PET-OMAD-S (machine-learned potential) gives SrCdO2 (space group P4/mmm) a formation energy referenced to the Fm-3m phases of CdO and SrO of 35.75 meV atom⁻¹.
r²SCAN predicts that SrCd3O4 (space group Pm-3m) has a formation energy referenced to the Fm-3m phases of CdO and SrO of 38.61 meV atom⁻¹.